Simulation summary

With OFR2, we obtain for BaCuSn (P-6m2, no. 187) a volume of 29.1 Å³/atom.